Computed values

compound  symmetry  case  method  result
ZrPdSi  P-62m  -  r2SCAN+rVV10  density of states within about 0.2 eV of the Fermi energy 0.405 states/eV per atom
Ca3MgPSbI2  Pm  same cell size and shape as Ca3MgPAsI2  PBEsol  lowest zone-center optical phonon frequency (negative if imaginary) 47.41 cm⁻¹